Within rev-vdW-DF2, SiBrI2* → SiI2* + Br* on the Si-terminated Mo5Si3(110) surface (remark: further bonds break past the saddle) is found to have a Br-Si bond length in the transition state (breaking bond) of 2.77 Å, an imaginary frequency of the transition state (magnitude, rigid slab) of 103 cm⁻¹, a q_Bader(ads) at the TS of -0.66 e and a zero-point vibrational energy correction to the forward reaction barrier of -0.01 eV.